Calculated properties

crystal; method; remark; reaction energy (each species adsorbed separately) [eV]
elementary step Ru(C2H5)* + O* → Ru(CH3CH)* + OH* on Ru(10-11); rev-vdW-DF2; this method puts whole depositions too far uphill; 0.42